Simulation summary

With HSE06, we obtain for rhodium at the hafnium position (Rh_Hf) in monoclinic HfO2 (P21/c, no. 14) (charge 0, spin 1/2, about C1 symmetry, nucleus: Hf with 7 O at 2.04 to 2.22 Å, 3.17 Å from the atom with the most spin) (remark: hardly checked against measurements for such a metal; the isotropic part lacks core polarization) a smallest-magnitude principal value of the ¹⁷⁷Hf hyperfine tensor of 13.1 MHz, an intermediate-magnitude principal value of the ¹⁷⁷Hf hyperfine tensor of 13.7 MHz and a largest-magnitude principal value of the ¹⁷⁷Hf hyperfine tensor of 16.5 MHz.